Computed values

HSE06 gives Ag on Zn's site next to Si on Zn's site in wurtzite ZnO (P63mc) (charge +2, spin 1/2, about C1 symmetry, nucleus: Ag with 3 O at 2.06 to 2.13 Å, part of the defect and with the most spin) (remark: transition-metal guests' couplings missed their lab check; the orbital term is left out, and may be large) an isotropic hyperfine coupling constant of ¹⁰⁷Ag of 96.9 MHz and a b(¹⁰⁷Ag) (A∥ = a + 2b) of 27.5 MHz.